compound & space group & case & theory & remark & top optical phonon [cm⁻¹] \\
\hline
Cd3Zn3SeTe5 & P3m1 & at 2 GPa & Stillinger-Weber (force field) & without LO-TO splitting & 299 \\
YNi4Si & Cmmm, no. 65 & - & HSE06 & without LO-TO splitting & 385 \\
MgHfPtZn & F-43m, no. 216 & - & HSE06 & without LO-TO splitting & 269 \\
SrPt3Ga2 & P6/mmm, no. 191 & - & PBEsol & without LO-TO splitting & 243 \\
stannite-type Cu2CoSiS4 & - & - & SevenNet-l3i5 (machine-learned potential) & not the ground state; without LO-TO splitting & 458 \\
Ge4RuP4 & P1, no. 1 & (001) plane strained biaxially by -3% & HSE06 & without LO-TO splitting & 449 \\
Sc2In2YN5 & R3m & - & PBEsol & without LO-TO splitting & 600 \\
AgHgBiF6 & P3, no. 143 & - & PBEsol & without LO-TO splitting & 382 \\
BaGa2PbO6 & R-3, no. 148 & - & MACE-MPA-0 (machine-learned potential) & without LO-TO splitting & 516 \\
Pd5Ag3 & Cmmm, no. 65 & uniaxial strain ∥ [010]: -0.8% & PET-OMAD-S (machine-learned potential) & without LO-TO splitting & 210 \\
Mg3SnS2Te2 & P3m1, no. 156 & under 6 GPa & PBEsol & without LO-TO splitting & 399 \\
Au6LiAg & Cmmm, no. 65 & uniaxial strain ∥ [010]: +0.75% & MACE-MPA-0 (machine-learned potential) & without LO-TO splitting & 242 \\